Calculated properties

Compound  System  Theory  Remark  Result
CCHCH(O)CC/Ru(10-15)  -  rev-vdW-DF2  this method missed its lab check  formation energy (against CH4(g), H2O(g) and H2(g)) 4.97 eV
single Rh adatom on the fcc Rh (331) surface  larger supercell (180 sites), unreconstructed surface  DFT-PBEsol  not checked against measurements  formation energy (against the bulk) 0.62 eV
O vacancy near the interface of a SiO2 layer on top of Si3N4  4.0 Å from interface 1 in a-SiO2, coordinated by 2 Si, E_F at the a-Si3N4 VBM, chemical potential referenced to O2 molecules  hybrid DFT (HSE06)  one site in one model; not checked against measurements  formation energy (charge 0) 4.74 eV
Mo(C6H6)/Mo(111)  -  r²SCAN+rVV10//rev-vdW-DF2  the same calculation in rev-vdW-DF2 missed its lab check  formation energy (against Mo(s), CH4(g) and H2(g)) 4.78 eV
SiH2Br* on Si-terminated t-MoSi2(112)  -  r²SCAN+rVV10//rev-vdW-DF2  the same calculation in rev-vdW-DF2 missed its lab check; some starts fell apart, so it may be short-lived  formation energy (against SiH4(g), HBr(g) and H2(g)) -1.81 eV
+2 charged peroxide defect (self-trapped holes) in amorphous InGaZnO4 with a low density of 5.53 g cm⁻³  localized within a few Å of an O site at the valence band maximum, originally coordinated by one Ga (1.84 Å) and two Zn (1.87, 1.91 Å), Fermi level at the CBM, referenced to the defect-free film  DD-PBE0  a learned potential made the glass; not checked against measurements, and a related check on crystals missed; one site in one model  formation energy (charge +2) 4.41 eV
CHNH2/Al3Sc(111) with mixed Al/Sc termination  -  RPBE//rev-vdW-DF2  the same calculation in rev-vdW-DF2 missed its lab check  formation energy (against CH4(g), NH3(g) and H2(g)) 1.44 eV
interstitial oxygen in amorphous indium gallium oxide (In:Ga = 2:1)  at a site where it rests at charge 0 as a peroxide ion, with O bonded to In at 2.14 Å, In at 2.15 Å, and O bonded to In at 2.27 Å, In at 2.28 Å, In at 2.63 Å, Fermi level at the conduction band minimum, against ½O2  HSE06 (relaxed in HSE06)  a learned potential made the glass; not checked against measurements, and a related check on crystals missed; one site in one model; includes a lasting rearrangement of the glass  formation energy (charge 0) 0.54 eV
BHCl adsorbed on Ir(111)  -  rev-vdW-DF2  this method missed its lab check  formation energy (against BH3(g), HCl(g) and H2(g)) -2.54 eV
interstitial H near the interface of amorphous Al2O3 on amorphous InGa3Zn2O8  0.6 Å into the amorphous Al2O3 from interface 1, bonded to 1 O at charge +1, bonded to 2 O at charge -1, Fermi level at the VBM of amorphous InGa3Zn2O8, against H2 molecules  hybrid DFT (HSE06)  one site in one model; the H stays a proton, with its electrons on the stack's own atoms; not checked against measurements  formation energy (charge 0) 1.90 eV; formation energy (charge -1) 3.90 eV
CNH2 adsorbed on Ni-terminated δ-Ni2Si(100) (axes b < a < c)  -  rev-vdW-DF2  this method missed its lab check  formation energy (against CH4(g), NH3(g) and H2(g)) 1.71 eV
CH2NH2 adsorbed on Al-terminated θ-CuAl2(001)  -  rev-vdW-DF2  this method missed its lab check  formation energy (against CH4(g), NH3(g) and H2(g)) 0.30 eV
CNH2 adsorbed on Al-terminated Al3Ta(110)  -  optB88-vdW//rev-vdW-DF2  the same calculation in rev-vdW-DF2 missed its lab check  formation energy (against CH4(g), NH3(g) and H2(g)) 1.99 eV
CH3N(CH2)CH3 adsorbed on Cu(111)  -  optB88-vdW//rev-vdW-DF2  the same calculation in rev-vdW-DF2 missed its lab check  formation energy (against CH4(g), NH3(g) and H2(g)) 2.66 eV
O-site N in amorphous In-Zn mixed oxide ([In]:[Zn] = 1:5)  O site, host d(O–Zn) = 1.94, 1.96, 1.96, 2.03 Å, E_F = E_CBM, μ = ½E(N2) and ½E(O2)  HISS  a learned potential made the glass; not checked against measurements, and a related check on crystals missed; one site in one model  formation energy (charge +1) 6.35 eV; formation energy (charge -1) 3.87 eV
adsorbed SiH2 on the Si-terminated (011) surface of MnP-type RhSi (axis convention b < a < c)  -  optB88-vdW//rev-vdW-DF2  the same calculation in rev-vdW-DF2 missed its lab check  formation energy (against SiH4(g) and H2(g)) -0.86 eV